| compound | symmetry | case | method | VBM depth below vacuum [eV] | lab value |
|---|---|---|---|---|---|
| TaTe4I | P-1 | ultrathin sheet, 1 layer | TASK | 5.2 | - |
| CsBr (cesium bromide) | P6_3/mmc | (10-10) facet, 12.9 Å film | rMS-RPBEl | 4.7 | CsBr (Pm-3m): ionisation energy = 7.29 eV (photoelectric threshold) |
| MgAg2TeSe4 | Imma | (110) surface, 5.6 Å film | r2SCAN | 5.1 | - |
| NiLaO6I | P312 | (11-20) facet, 7.8 Å film | HSE12s | 6.9 | - |
| AlGaSrSe4 | P4/nbm | (101) facet, 9.6 Å film | HSE12 | 6.5 | - |
| Ti2ScKO6 | C2/c | (001) facet, 11.7 Å film | EV93 | 5.5 | - |
| GaAl2B3N6 | P31m | (10-10) facet, 12.8 Å film | HSE06@PBE | 5.8 | - |
| GaInSe3 | P2_1/m | ultrathin sheet, 2 layers | rVV10 | 6.0 | - |
| HCdOF | Pmn21 | (100) surface, 12.1 Å film | vdW-DF3-opt2 | 6.6 | - |
| SnInI3 | C2/m | (110) facet, 12.9 Å film | HSE06 | 5.9 | - |
| PtSnHfSe6 | R3 | ultrathin sheet, 1 layer | optB88-vdW | 5.9 | - |
| Al6PAs5 | C2 | (100) facet, 12.0 Å film | vdW-DF-cx | 5.4 | - |